Computed values

Al2LaZn3 (space group P6/mmm, No. 191); r2SCAN; ρ: 5.794 g/cc; mean nearest-neighbour (NN) spacing: 2.722 angstrom; lattice parameter along the a axis: 5.574 angstrom; cell length c: 4.143 angstrom; mean distance between the aluminum site and the 6 closest atoms: 2.623 angstrom
Au2Hf (space group I4/mmm, No. 139); LDA; density of states within about 0.2 eV of the Fermi energy: 0.470 states/eV per atom; avg. Fermi velocity vF: 3.013 10⁵ m/s
As2Ga2In3Sb3 (space group R3m, No. 160); HSE06 (remark: doubtful: it includes the strain energy of another functional's geometry); enthalpy of formation: -0.28 eV per atom
SSnY2 (space group R-3m, No. 166); HSE06; density of states within about 0.2 eV of the Fermi energy: 0.613 states/eV per atom; avg. Fermi velocity vF: 4.136 10⁵ m/s; second-order elastic constant C11: 76.29 GPa; second-order elastic constant C12: 53.92 GPa; second-order elastic constant C13: 84.70 GPa; second-order elastic constant C33: 101.2 GPa
SrTaF7 (space group P21/m); r2SCAN; mean separation ⟨d⟩ between tantalum and its 7 closest neighbors: 1.960 angstrom
Al4As2PSb (space group P-42m, No. 111); r2SCAN0; calculated lowest direct band-gap energy E_dir: 2.056 eV
Al2P2S5Se (space group Cm, No. 8); r2SCAN+D3(BJ); ρ: 2.568 g/cc; mean nearest-neighbour (NN) spacing: 2.235 angstrom; lattice parameter along the a axis: 16.54 angstrom; b-axis length: 3.289 angstrom; cell length c: 9.674 angstrom; β angle of the conventional unit cell: 119.3 degrees
CaZn3Al (space group I4mm); optB88-vdW; density of states within about 0.2 eV of the Fermi energy: 0.422 states/eV per atom
Bi3Ga3InP (space group Amm2, No. 38); PBEsol; ΘD (elastic): 155.9 K
BaGe6Ir2Sr (space group Amm2, No. 38); rev-vdW-DF2 (remark: doubtful: it includes the strain energy of another functional's geometry); BaIrGe3–SrIrGe3 mixing energy (I4mm endmembers as reference): 1.522 meV per atom
ordered GaAs0.625Sb0.375 (space group R3m, No. 160), on the lattice of Al8As5Sb3; HISS; calculated lowest direct band-gap energy E_dir: 0.395 eV
Ag3LiS2Se2Ti (space group Cmm2, No. 35); PBEsol (remark: doubtful); average electron effective mass: 1.58 m₀